DFT results

GaVS4 [Cmmm], at 7.5 GPa by DFT-PBEsol => calculated band gap 0.00 eV
GeSi2N4 [Pm], +3% uniaxial strain along [010] by DFT-PBEsol (remark: doubtful) => energy relative to the unstrained cell 13.00 meV/atom